Zr₂Rh₆B [Fm3̄m, #225] | r²SCAN | plasma energy 4.76 eV | √⟨v_F²⟩ 4.27 ×10⁵ m/s | ρλ 10.2 ×10⁻¹⁶ Ω m²
BaZn₂Ga [R3̄m, #166] | r²SCAN | plasma energy 4.92 eV | √⟨v_F²⟩ 5.74 ×10⁵ m/s | ρλ 13.2 ×10⁻¹⁶ Ω m² | minimum plasma frequency 3.34 eV | maximum plasma frequency 5.54 eV | resistivity–mean free path product along the best axis 11.0 ×10⁻¹⁶ Ω m²
Rb₂Pu₂SnSe₆ [C2/m, #12] | r2SCAN+rVV10 | plasma energy 0.28 eV | √⟨v_F²⟩ 1.72 ×10⁵ m/s | minimum plasma frequency 0.05 eV | maximum plasma frequency 0.39 eV | resistivity–mean free path product along the best axis 613 ×10⁻¹⁶ Ω m² | current spin polarisation P 100 %
MgPd7As2Te2 [I4/mmm] | r²SCAN | plasma energy 4.01 eV | √⟨v_F²⟩ 5.14 ×10⁵ m/s | ρλ 17.2 ×10⁻¹⁶ Ω m² | minimum plasma frequency 2.90 eV | maximum plasma frequency 4.47 eV | resistivity–mean free path product along the best axis 14.5 ×10⁻¹⁶ Ω m²
TiNiZnAl [F4̄3m, #216] | r²SCAN | plasma energy 4.49 eV | √⟨v_F²⟩ 4.85 ×10⁵ m/s | ρλ 11.9 ×10⁻¹⁶ Ω m²
Zr₆MnSe₂ [P6̄2m, #189] | r²SCAN | plasma energy 2.62 eV | √⟨v_F²⟩ 2.86 ×10⁵ m/s | ρλ 22.6 ×10⁻¹⁶ Ω m² | minimum plasma frequency 1.84 eV | maximum plasma frequency 3.72 eV | resistivity–mean free path product along the best axis 12.0 ×10⁻¹⁶ Ω m²
NiPd12Au6 [R-3] | r²SCAN | plasma energy 3.90 eV | √⟨v_F²⟩ 3.59 ×10⁵ m/s | ρλ 16.7 ×10⁻¹⁶ Ω m² | minimum plasma frequency 3.39 eV | maximum plasma frequency 4.75 eV | resistivity–mean free path product along the best axis 11.9 ×10⁻¹⁶ Ω m²
Co₂ZrGa [P6₃/mmc, #194] | r²SCAN | plasma energy 2.63 eV | √⟨v_F²⟩ 2.59 ×10⁵ m/s | ρλ 19.9 ×10⁻¹⁶ Ω m² | minimum plasma frequency 2.04 eV | maximum plasma frequency 2.88 eV | resistivity–mean free path product along the best axis 17.1 ×10⁻¹⁶ Ω m²
Cs₃ThNp₂Se₆ [C2/m, #12] | r2SCAN+rVV10 | plasma energy 1.86 eV | √⟨v_F²⟩ 3.71 ×10⁵ m/s | ρλ 54.7 ×10⁻¹⁶ Ω m² | minimum plasma frequency 1.26 eV | maximum plasma frequency 2.12 eV | resistivity–mean free path product along the best axis 43.4 ×10⁻¹⁶ Ω m²
Zr4C2S [R-3m] | r²SCAN | plasma energy 2.01 eV | √⟨v_F²⟩ 2.53 ×10⁵ m/s | ρλ 38.6 ×10⁻¹⁶ Ω m² | minimum plasma frequency 0.88 eV | maximum plasma frequency 2.38 eV | resistivity–mean free path product along the best axis 28.4 ×10⁻¹⁶ Ω m²
CaPtGe [Imm2, #44] | r²SCAN | plasma energy 4.16 eV | √⟨v_F²⟩ 6.23 ×10⁵ m/s | ρλ 19.2 ×10⁻¹⁶ Ω m² | minimum plasma frequency 2.13 eV | maximum plasma frequency 5.70 eV | resistivity–mean free path product along the best axis 10.8 ×10⁻¹⁶ Ω m²
Ti₅NbAl₆ [Immm, #71] | r²SCAN | plasma energy 3.19 eV | √⟨v_F²⟩ 3.36 ×10⁵ m/s | ρλ 18.1 ×10⁻¹⁶ Ω m² | minimum plasma frequency 3.04 eV | maximum plasma frequency 3.41 eV | resistivity–mean free path product along the best axis 14.8 ×10⁻¹⁶ Ω m²
Dy₂Pt₇In₁₆ [Cmmm, #65] | r²SCAN | plasma energy 3.99 eV | √⟨v_F²⟩ 5.84 ×10⁵ m/s | ρλ 19.8 ×10⁻¹⁶ Ω m² | minimum plasma frequency 2.66 eV | maximum plasma frequency 5.58 eV | resistivity–mean free path product along the best axis 11.0 ×10⁻¹⁶ Ω m²
Zr₂Cu₄Zn₅ [Fmmm, #69] | r²SCAN | plasma energy 3.09 eV | √⟨v_F²⟩ 4.61 ×10⁵ m/s | ρλ 25.4 ×10⁻¹⁶ Ω m² | minimum plasma frequency 2.27 eV | maximum plasma frequency 3.59 eV | resistivity–mean free path product along the best axis 19.0 ×10⁻¹⁶ Ω m²
LaScAu₄In₂ [R3̄m, #166] | r²SCAN | plasma energy 4.56 eV | √⟨v_F²⟩ 5.98 ×10⁵ m/s | ρλ 15.3 ×10⁻¹⁶ Ω m² | minimum plasma frequency 4.39 eV | maximum plasma frequency 4.64 eV | resistivity–mean free path product along the best axis 15.1 ×10⁻¹⁶ Ω m²
Ag₃NpF₈ [I4/mmm, #139] | r2SCAN+U | plasma energy 0.88 eV | √⟨v_F²⟩ 0.80 ×10⁵ m/s | ρλ 54.9 ×10⁻¹⁶ Ω m² | minimum plasma frequency 0.31 eV | maximum plasma frequency 1.06 eV | resistivity–mean free path product along the best axis 38.8 ×10⁻¹⁶ Ω m²
Pd₆GaAl₂ [P4₂/mnm, #136] | r²SCAN | plasma energy 5.31 eV | √⟨v_F²⟩ 6.73 ×10⁵ m/s | ρλ 13.3 ×10⁻¹⁶ Ω m² | minimum plasma frequency 4.74 eV | maximum plasma frequency 5.58 eV | resistivity–mean free path product along the best axis 12.8 ×10⁻¹⁶ Ω m²
Sc₂CBi [R3̄m, #166] | r²SCAN | plasma energy 4.25 eV | √⟨v_F²⟩ 6.97 ×10⁵ m/s | ρλ 22.9 ×10⁻¹⁶ Ω m² | minimum plasma frequency 1.25 eV | maximum plasma frequency 5.13 eV | resistivity–mean free path product along the best axis 16.1 ×10⁻¹⁶ Ω m²
Ba₂Ag₃In₅ [P4̄m2, #115] | r²SCAN | plasma energy 4.16 eV | √⟨v_F²⟩ 6.29 ×10⁵ m/s | ρλ 19.1 ×10⁻¹⁶ Ω m² | minimum plasma frequency 2.56 eV | maximum plasma frequency 4.77 eV | resistivity–mean free path product along the best axis 14.6 ×10⁻¹⁶ Ω m²
La₂SbO₂ [I4/mmm, #139] | r²SCAN | plasma energy 4.06 eV | √⟨v_F²⟩ 9.31 ×10⁵ m/s | ρλ 27.7 ×10⁻¹⁶ Ω m² | minimum plasma frequency 0.29 eV | maximum plasma frequency 4.97 eV | resistivity–mean free path product along the best axis 18.5 ×10⁻¹⁶ Ω m²
Ba2CoCuN [P4/mmm] | r²SCAN | plasma energy 3.15 eV | √⟨v_F²⟩ 4.42 ×10⁵ m/s | ρλ 23.9 ×10⁻¹⁶ Ω m² | minimum plasma frequency 2.85 eV | maximum plasma frequency 3.30 eV | resistivity–mean free path product along the best axis 21.9 ×10⁻¹⁶ Ω m²
Mg₂RhAg [P4/mmm, #123] | r²SCAN | plasma energy 6.03 eV | √⟨v_F²⟩ 8.06 ×10⁵ m/s | ρλ 11.4 ×10⁻¹⁶ Ω m² | minimum plasma frequency 3.68 eV | maximum plasma frequency 6.91 eV | resistivity–mean free path product along the best axis 8.70 ×10⁻¹⁶ Ω m²
Sc₄Zr₂In₃N₃ [C2/c, #15] | r²SCAN | plasma energy 3.49 eV | √⟨v_F²⟩ 4.92 ×10⁵ m/s | ρλ 22.1 ×10⁻¹⁶ Ω m² | minimum plasma frequency 1.44 eV | maximum plasma frequency 4.18 eV | resistivity–mean free path product along the best axis 16.0 ×10⁻¹⁶ Ω m²
In₃Ga₈Sn [P3m1, #156] | r²SCAN | plasma energy 8.29 eV | √⟨v_F²⟩ 11.8 ×10⁵ m/s | ρλ 8.83 ×10⁻¹⁶ Ω m² | minimum plasma frequency 7.61 eV | maximum plasma frequency 8.61 eV | resistivity–mean free path product along the best axis 8.34 ×10⁻¹⁶ Ω m²